defect complex of C_O and H near the interface of amorphous SiO2 on amorphous InGaZnO4, at a depth of 1.7 Å in amorphous InGaZnO4 from interface 1 by r2SCAN (remark: one site in one model; includes a wider rearrangement of the stack; an unsure charge correction; its depth differs with its charge; the passivant doesn't stay bonded at the defect; a nearby site is lower; a lower state of another sort isn't counted; not checked against measurements) => hydrogen binding energy with respect to interstitial H 6.0 Å into amorphous InGaZnO4 (positive = bound), Fermi level at the valence-band maximum of amorphous InGaZnO4 -0.26 eV, E_b (positive if bound) vs. interstitial H 6.0 Å into amorphous InGaZnO4, E_F at mid-gap of amorphous InGaZnO4 -0.26 eV, binding energy relative to interstitial H 6.0 Å into amorphous InGaZnO4, bound positive, Fermi level at the amorphous InGaZnO4 conduction band edge -0.26 eV